the aqueous cleavage of the Si-O bond of Si(CH3)2(OH)-OSiH3 (a cluster model of a low-k organosilicate) by HF2⁻ with NH4⁺, 3 further explicit waters, etchant at 1 mol/L, its parts already together, associative path by ωB97M-V/SMD//B3LYP-D4 (remark: this method missed its lab check) -> electronic energy of the pre-reaction complex with respect to the separated reactants -38.5 kJ mol⁻¹, electronic energy of the Si–F bond-forming first transition state with respect to the separated reactants 9.3 kJ mol⁻¹, E_elec rel. to isolated reactants (INT, adduct) 0.9 kJ mol⁻¹, electronic energy of TS2 (Si-O bond cleavage and H transfer) relative to the separated reactants 2.6 kJ mol⁻¹, electronic energy of the post-reaction complex with respect to the separated reactants -42.0 kJ mol⁻¹
aqueous-phase reaction of GeH₃-OH with HF and H₃O⁺ that breaks the Ge–O bond, 3 further explicit waters, etchant at 1 mol/L, its parts already together, associative path by ωB97M-V/SMD//B3LYP-D4 (remark: this method missed its lab check) -> electronic energy of the pre-reaction complex with respect to the separated reactants -38.0 kJ mol⁻¹
aqueous Ge-Si scission with HF as the etching species (GeH₂(SiH₃)-SiH₃ cluster for SiGe), 2 further explicit waters, etchant at 1 mol/L, direct path with no adduct by ωB97M-V/SMD//B3LYP-D4 (remark: this method missed its lab check) -> electronic energy of the pre-reaction complex with respect to the separated reactants -17.0 kJ mol⁻¹, electronic energy of the transition state relative to the separated reactants, Ge-F forms, Ge-Si breaks and 3 H transfers 143.8 kJ mol⁻¹, electronic energy of the post-reaction complex with respect to the separated reactants -24.1 kJ mol⁻¹